crystal & space group & theory & remark & ΔH$_{mix}$ relative to Nb$_{3}$Te (Pm-3n) and Nb$_{3}$S (Pm-3n) [meV per atom] \\
\hline
Nb6TeS & Pm-3 & RPA@r2SCAN & doubtful: the cell and its end members may not have kept one structure & 41.62 \\